First-principles data

[DFT (r2SCAN)] Al2Ni3PdSc2 in P3m1: formation energy = -0.67 eV/atom
[DFT (r2SCAN)] TiPbAs2O8 in P-3: formation energy = -1.87 eV/atom
[DFT (LDA)] RuHf7 in I4/mmm: formation energy = -0.04 eV/atom
[r²SCAN+rVV10] CuV in Pm-3m: formation energy = 0.29 eV/atom
[vdW-DF-cx] PtZr3S8 in P-3m1 (remark: doubtful: it includes the strain energy of another functional's geometry): formation energy = -1.56 eV/atom
[DFT (r2SCAN)] Ni4VY in F-43m (remark: not the ground state): formation energy = -0.20 eV/atom
[DFT (r2SCAN)] Ni3Co5Pt2 in P3m1: formation energy = 0.02 eV/atom
[MS-PBEl] NiVGe in P4/nmm (remark: doubtful: it includes the strain energy of another functional's geometry): formation energy = -0.36 eV/atom
[hybrid DFT (HSE06)] ilmenite-type zinc metagermanate: formation energy = -1.68 eV/atom
[DFT (r2SCAN)] Al5Sr4Si in Amm2: formation energy = -0.32 eV/atom
[DFT (r2SCAN)] Ni5Ba6S15 in R32: formation energy = -1.22 eV/atom
[DFT (r2SCAN)] In3Cu2Co in P-3m1: formation energy = 0.15 eV/atom